DFT results

When a shorted MIM capacitor with a wurtzite Al0.67Sc0.33N(0001) dielectric and Mo(110) electrodes (8 cation planes thick, ordered alloy with zigzag chains of the rarer cation, bcc Mo strained to fit the film, abrupt single-domain model, with 1/3 H added for each outermost cation at its top interface, polarized away from the top interface, planes counted from the interface that the polarization points away from) is calculated with r²SCAN+rVV10 (remark: not checked against measurements), the out-of-plane polar displacement of cations relative to anions in cation layer 7 is 0.51 angstrom and the out-of-plane polar displacement of cations relative to anions in cation layer 8 is 0.54 angstrom.
When a short-circuited Au(001)/PbTiO3(001)/Au(001) capacitor with a tetragonal P4mm film (16 cation planes thick, ending in TiO2 below and PbO above, fcc Au strained to fit the film, abrupt single-domain model, polarized toward the top interface, planes counted from the interface that the polarization points away from) is calculated with r²SCAN+rVV10 (remark: not checked against measurements; the electrode is strained by up to 5.7%), the out-of-plane polar displacement of cations relative to anions in cation layer 7 is 0.28 angstrom, the out-of-plane polar displacement of cations relative to anions in cation layer 8 is 0.37 angstrom, the out-of-plane polar displacement of cations relative to anions in cation layer 9 is 0.28 angstrom, the out-of-plane polar displacement of cations relative to anions in cation layer 10 is 0.36 angstrom, the out-of-plane polar displacement of cations relative to anions in cation layer 11 is 0.28 angstrom and the out-of-plane polar displacement of cations relative to anions in cation layer 12 is 0.36 angstrom.
When (0001)-oriented wurtzite-type Ga0.67Sc0.33N between Re(0001) electrodes at zero bias (8 cation planes thick, ordered alloy with zigzag chains of the rarer cation, hcp Re strained to fit the film, single domain, planes counted from the interface that the polarization points away from) is calculated with r²SCAN+rVV10 (remark: not checked against measurements; an interface reacted), the out-of-plane polar displacement of cations relative to anions in cation layer 7 is 0.58 angstrom and the out-of-plane polar displacement of cations relative to anions in cation layer 8 is 0.64 angstrom.